MnSiF6 (manganese fluorosilicate) [R-3], (10-14) slab, outermost layer F, subsurface F and MnSiF2, from the bulk band edges by r2SCAN+U => conduction band minimum below the vacuum level 2.76 eV
(010) Sr2GeF8 surface [C2/m], outermost layer 2 F, subsurface Sr2GeF4, from the bulk band edges by HSE06 => conduction band minimum below the vacuum level 1.75 eV
(0001) Rb2Mo3O12Se surface [P6_3], outermost layer Se, subsurface RbO3, from the bulk band edges by r2SCAN => conduction band minimum below the vacuum level 3.22 eV
(10-10) RhTe6Br3 surface [R-3c], outermost layer Br, subsurface Te, Te, Te and RhBr, from the bulk band edges by r2SCAN+rVV10 => conduction band minimum below the vacuum level 4.79 eV